Computed values

CuPF6 (Fm-3m) | optB88-vdW | bulk modulus 43 GPa
InAlTe3 (Cmc21) | DFT (LDA) | bulk modulus 30 GPa
I3BrCl4 (Pm) | r2SCAN+D3(BJ) | bulk modulus 9 GPa
NaAlSe2 (C2) | DFT (PBEsol) | bulk modulus 11 GPa